Calculated properties

LC-ωPBE-D3(BJ)/SMD//B3LYP-D4 gives the aqueous reaction of water with the Y2O3 model cluster Y(OH)2(H2O)-OY(OH)2(H2O) that breaks the Y–O bond (hydrolytic cleavage in neat water with 3 additional explicit waters) (remark: this method missed its lab check; includes the metal's uptake of water; the metal may hold too few waters; forms with a further bridge, which can be much lower, were left out) a free energy of the pre-reaction complex with respect to the isolated reactants at 25 °C of -66.5 kJ mol⁻¹, a Gibbs free energy of activation for Y–O bond cleavage at 25 °C relative to the separated reactants of -30.2 kJ mol⁻¹ and a Gibbs free energy change from the separated reactants to the product complex at 25 °C of -40.4 kJ mol⁻¹.
r²SCAN+rVV10 gives the etch step CF4(g) → CF3 (on 1 O and 1 Zr) + F (on 2 Zr) (CF4 breaking its C-F bond) on ZrO2(001) (monoclinic, clean surface) (computational cell spanning 1.07 nm² in the surface plane) (remark: the surface is metastable, as it has a lower form) a zero-point contribution to the activation barrier measured from the adsorbed reactant of -0.04 eV, a change in zero-point energy from the separated reactants to the transition state of -0.02 eV, a ΔE_ZPE of adsorption into the pre-reaction state of 0.02 eV and a ΔZPE of reaction, from isolated reactants to product of 0.03 eV.
PBEsol predicts that the band of the torsion of OH bonded to Ge (mixed with the torsion of OH bonded to Si; the lower in wavenumber of 2 such; one mode per cell) at the reacting site after the step Ge-O-H* + Hf(NMe2)4 → Ge-O-Hf(NMe2)3* + HNMe2 (earlier: GeCl4 binds at O-H and loses Cl as HCl, then H2O replaces the grafted group's Cl with OH, releasing HCl (three times)) on α-cristobalite SiO2(101) surface with 4.9 single silanol groups per nm² (cell covering 1.6 square nanometres) (remark: not checked against measurements; the product may have lower forms; less sure, as it couples to atoms that were held) has an IR intensity per cell with the field normal to the surface of 4.4 km/mol.
r²SCAN + one-dimensional multiphonon theory with HSE06 coupling predicts that the vacancy–nitrogen complex (v_C–N_C) in 4H-SiC (P6_3mc) (first defect on the hexagonal (h) and second on the cubic (k) C site, net magnetic moment 1 μB when the charge is 0 and 0 μB when it is -1) (remark: such values missed their lab check badly, and real capture can be far faster) has a direct multiphonon electron capture cross-section at 300 K, charge state 0 of 4.4e-17 cm².